Calculated properties

Formula	Case	Theory	Remark	Final-state component of the O 1s CLS (referenced to the substrate line) [eV]
hydroxylated wurtzite ZnO(0001) with a bridging OH density of 5.6 × 10¹⁴ cm⁻²	surface O atom (bonded to H and 2 Zn; donating an H bond to O; 0.1 Å above the adsorbate-free surface's top heavy atom) beside intact adsorbed MeOH, 0.92 nm⁻² coverage	r2SCAN ΔSCF on r2SCAN+rVV10 geometries	the slab has an unscreened polarization field; a bond of the surface opens	0.93